1. ScZrZn₂ (P4/mmm), (110) facet, 4.6 Å film: HSEsol+SOC workfunction 3.65 eV
2. TiAl₁₂ (Im3̄), (001) facet, 11.4 Å film: MS1 workfunction 4.14 eV
3. Ba2Pd6GaAl (R-3), (11-20) surface, 6.6 Å film: HSE06 workfunction 3.54 eV
4. TaPt (P4/mmm), (110) facet, 13.8 Å film: BEEF-vdW workfunction 4.64 eV
5. Sc₅HfZn₆, (010)-oriented film, about 14 Å thick ({110} on the underlying cubic axes), with Lu for the outermost Sc: SOGGA workfunction 3.61 eV
6. Ru₃RhAl₄ (P4/mmm), (110) facet, 6.3 Å film: HSE06 workfunction 4.81 eV
7. Pd4Ag3Ga (I4/mmm), (100) surface, 6.2 Å film: HSE06 workfunction 4.69 eV
8. SrCaInN (Cmcm), (001) facet, 4.9 Å film: r2SCAN+SOC workfunction 2.64 eV
9. MnAlSi (P4/nmm), (001) facet, 17.1 Å film: r2SCAN (remark: doubtful) workfunction 4.79 eV
10. RhB (P63/mmc), (10-10) surface, 8.7 Å film: LDA workfunction 4.67 eV
11. IrCo₂ (C2/m), (001) facet, 11.6 Å film: r2SCAN (remark: doubtful) workfunction 5.14 eV
12. Zr2TiAl3 (P63/mmc), (10-10) surface, 9.3 Å film: HSE03 workfunction 3.85 eV
13. CrB-type YSi (Cmcm), (001) facet, 22.8 Å film: r2SCAN+D3(BJ)-ATM workfunction 3.11 eV
14. Mn2NiAl3 (P4/mmm), (101) surface, 8.0 Å film: PBEsol workfunction 4.05 eV
15. PtAu (P6₃/mmc), (101̄0) facet, 7.3 Å film: PBEsol workfunction 5.58 eV
16. PtPdAgB (R3m), (112̄0) facet, 7.7 Å film: r2SCAN workfunction 4.86 eV
17. YGeS (P4/nmm), (101) facet, 13.7 Å film: LDA workfunction 4.31 eV
18. InBiS₂, (100)-oriented film, about 12 Å thick (on the ordered crystal's own axes): HSE06 (remark: doubtful) workfunction 4.52 eV
19. AgZn₂Ga (R3m), (112̄0) facet, 5.8 Å film: r2SCAN (remark: doubtful) workfunction 4.30 eV
20. VPtSe₄, P_Se (site 3 of 4) in a sheet, 12.5% P: LDA workfunction 5.05 eV
21. CaIrGaSn (Cmc2₁), (110) facet, 11.8 Å film: PBEsol workfunction 4.43 eV
22. SrCuP (P-6m2), (11-20) surface, 14.1 Å film: r2SCAN+SOC workfunction 2.94 eV
23. Ni₂AuCu₈ (C2/m), (001) facet, 16.5 Å film: HSE06 workfunction 4.25 eV
24. Sr2PdCuAs4, (110) film, about 8 Å thick (on the ordered crystal's own axes), with Ni for the outermost Pd: PBEsol workfunction 3.72 eV